DFT results

Formula  Symmetry  System  Theory  Remark  Surface formation energy [J m-2]
V6Mo2Mn  C2/m  (010) slab, 4.3 Å thick film  r2SCAN  -  2.91
Sc2CoSiGe  C2/m  (010) slab, 3.9 Å thick film  HSE06  doubtful: it includes the strain energy of another functional's geometry  1.96
Fe3Co5  P3m1  (11-20) slab, 6.1 Å thick film  PET-OMat-S (machine-learned potential)  -  2.47
tetragonal gadolinium niobate  -  (001) slab, 8.3 Å thick film  N12  doubtful: it includes the strain energy of another functional's geometry  0.74